harmonic transition-state theory on optB88-vdW//rev-vdW-DF2 predicts that the dissociation of adsorbed CH3CH2CH3 into adsorbed CH3CH2CH2 and H on the N/Ti-terminated TiN(100) surface (remark: the same calculation in rev-vdW-DF2 missed its lab check on barriers) has a log10 of the forward rate constant in s⁻¹ (200 °C) of -3.4, a log10 of the forward rate constant in s⁻¹ (300 °C) of -0.8, a log10 of the forward rate constant in s⁻¹ (400 °C) of 1.1, a log10 of the backward rate constant in s⁻¹ (300 °C, per site at unit coverages) of 7.4 and a log10 of the reaction probability per collision from the gas (300 °C) of -12.5.

r2SCAN ΔSCF predicts that an In atom (with a share of the trapped electrons; neighbours O at 2.07, 2.09 and 2.26 Å; nearest metal Ga at 2.63 Å; 3.97 Å from the defect) at interstitial H (charge -1; as a hydroxyl; nearest metals Ga at 2.2 Å, Ga at 2.3 Å, Ga at 2.6 Å, Zn at 2.7 Å and Ga at 2.8 Å) in a-InGaZnO4 cooled at a rate of 270 × 10¹² K/s (remark: not checked against measurements; a learned potential made the glass; metals trap two of the electrons, and in HSE06 such forms are almost never as stable as charge +1; includes a lasting rearrangement of the glass; without the cell's charged background, about 0.2 eV higher per unit of positive charge) has a core-level In 3d binding-energy shift (relative to its element's mean in the defect-free film) of 0.04 eV.

transition-state theory on r2SCAN+rVV10 gives the reaction MoO2Cl2 → MoO2Cl* + Cl* at a full inhibitor layer of CF3COOH (bound by CF3COOH → C2OF3* + O* + ½ H2; 3.9 per nm²), less one molecule per cell, on clean Mo(110) (1.54 nm² supercell, gas pressure 10 Pa) (remark: not checked against measurements; no saddle was found; the products lie above the transition state; with estimated vibrations) a log10 of the forward rate per site in s⁻¹, ignoring the reverse reaction (400 °C) of 4.2.

r2SCAN gives an O atom (bonded to 4 In; 3.60 Å from the defect) at an O vacancy (charge 0; the missing O was bonded to 1 In and 2 Ga; nearest metals Ga at 1.4 Å, In at 1.9 Å, Ga at 2.0 Å, In at 3.5 Å and In at 3.6 Å) in amorphous 4:1:1 indium-gallium-zinc oxide (remark: not checked against measurements; a learned potential made the glass; with the core hole its sign may differ) an initial-state O 1s binding-energy shift (relative to its element's mean in the defect-free film) of 0.00 eV and an initial-state O 1s binding-energy shift (relative to the same atom without the defect) of -0.18 eV.

r2SCAN predicts that Cu diffusion along the symmetric tilt grain boundary of hcp Ru with boundary plane (11-23) and tilt axis [1-100] (remark: this method missed its lab check) has a segregation energy from its most stable site in bulk Ru (negative if bound) of -0.68 eV.

RPBE gives ordered C-for-Si substitution (1 per 8 Si sites) in Si in Fd-3m (neutral Si7C supercell, space group P-43m, (111)[11-2] shear, all other stress components relaxed) (remark: not checked against measurements; earlier instabilities weren't tested) an ideal shear strength (first peak of the true stress) of 7.08 GPa, an engineering shear strain at the peak stress of 24.5 % and a change in the ideal shear strength from the pure host's of -9.2 %.

r2SCAN gives Rh dissolved in Al3Sc in Pm-3m (rich conditions defined by equilibrium with the elemental solids or by vacancy formation energies falling to zero, other intermetallic or compound phases disregarded) (remark: this method missed its lab check) an equilibrium activation energy of diffusion by Al vacancies, from its most stable site (Al-rich) of 3.27 eV and an equilibrium activation energy of diffusion by Al vacancies, from its most stable site (Sc-rich) of 2.61 eV.

DD-PBE0 predicts that an O vacancy in amorphous In-Ga-Zn oxide (In:Ga:Zn = 3:2:1) (Fermi level at the conduction band minimum, against ½O2) (remark: a learned potential made the glass; not checked against measurements; some of its traps are shallow in r2SCAN, and may ionise in a larger cell) has a standard deviation over sites of the formation energy (charge 0) of 0.40 eV.

ωB97M-V//ωB97X-D3(BJ) predicts that the gas-phase reaction e + NiF(OH) → OH⁺ + NiF + 2e (remark: not checked against measurements) has a thermochemical threshold energy at 0 K of 17.02 eV.

r2SCAN predicts that HfO2, tetragonal, S.G. P42/nmc, cation sites 12.5% In and 12.5% Nb (fully relaxed Hf24In4Nb4O64 supercell, one special quasi-random structure) (remark: not checked against measurements; the tetragonal cell is distorted, and is tetragonal only on average) has a shortest edge of the pseudocubic cell of 5.066 Å, a middle edge of the pseudocubic cell of 5.083 Å and a longest edge of the pseudocubic cell of 5.255 Å.

r2SCAN + spin-orbit coupling + a Boltzmann size-effect model gives HfMo2 in Fd-3m (averaged over orientations, single crystal with fully diffuse surfaces) (remark: not checked against measurements; its bulk resistivity comes from a calculation that missed its lab check) a thin-film resistivity at 295 K (5 nm thick) of 23.6 μΩ cm, a thin-film resistivity at 295 K (10 nm thick) of 18.0 μΩ cm, a thin-film resistivity at 295 K (20 nm thick) of 15.0 μΩ cm and a thin-film resistivity at 295 K (50 nm thick) of 13.1 μΩ cm.

r2SCAN predicts that Al on Hf's site next to N on O's site in monoclinic HfO2 in P21/c (charge +3, at a 3-fold site of O, C1 symmetry, local vibrational mode: the 2nd highest of 2, an asymmetric O-N-O stretch) (remark: its lab check passed, but had no case like this) has an isotope shift of the harmonic wavenumber (¹⁵N in place of ¹⁴N at the defect's N) of -20.1 cm-1 and an isotope shift of the harmonic wavenumber (¹⁸O in place of ¹⁶O at an O 1.37 Å from the defect's N) of -13.9 cm-1.

HSE06 on r2SCAN geometries predicts that an O atom (bonded to 2 Ga and 1 Zn; to 2 Ga and 2 Zn without the defect; 3.69 Å from the defect) at an O vacancy holding one H (charge +1; as H on metal; the missing O was bonded to 2 Ga and 1 Zn; nearest metals Ga at 1.8 Å, Zn at 1.9 Å, Zn at 2.5 Å, Ga at 3.2 Å and Zn at 3.6 Å) in a-GaZnO (Ga:Zn = 1:2) (remark: such values missed their lab check; a learned potential made the glass; includes a lasting rearrangement of the glass) has a quadrupole coupling C_Q of ¹⁷O of 3.13 MHz.

r2SCAN-D4//ωB97X-D3(BJ) predicts that the loss of F⁻ on electron attachment to an isolated CHF=CF molecule to leave neutral CHFC (parent molecule: 1,2-difluorovinyl radical) (remark: not checked against measurements) has a thermochemical threshold energy at 0 K of 1.50 eV.

LAK + defect scattering theory predicts that F_Ir in Ir in Fm-3m has a residual resistivity in the dilute limit of 5.06 μΩ cm per at.%.

transition-state theory on rev-vdW-DF2//r2SCAN+rVV10 predicts that MoCl5 adsorbed on a full inhibitor layer of aniline (bound by aniline → C6H6N* + ½ H2; 2.0 per nm²), less one molecule per cell, on bare Co(0001) (1.47 nm² cell, gas at 10 Pa) (remark: not checked against measurements; its electronic state is in doubt; with estimated vibrations) has a log10 of the equilibrium fractional coverage by the intact molecule, ignoring reactions (400 °C) of 0.0.